r²SCAN+rVV10 gives a full inhibitor layer of pyridine (bound by pyridine → C5H4N* + ½ H2) on bare c-TaN(100) (distorted) (5.2 molecules per nm² in a 1.54 nm² surface cell) (remark: its electronic state is in doubt; r2SCAN+rVV10's magnetism here may be an artefact) a largest pinhole diameter after desorption of the least strongly bound molecule of 2.0 Å, a van der Waals surface coverage of 0.97, a maximum opening diameter of 0.8 Å and an average height of each molecule's highest atom above the surface of 4.9 Å.
r²SCAN+rVV10 gives a full inhibitor layer of CF3C2H4SH (bound by CF3C2H4SH → C3H4SF3* + ½ H2) on bare (111) face of copper (6.1 molecules per nm² in a 1.48 nm² surface cell) a largest pinhole diameter after desorption of the least strongly bound molecule of 2.7 Å, a van der Waals surface coverage of 1, a maximum opening diameter of 0.0 Å and an average height of each molecule's highest atom above the surface of 6.8 Å.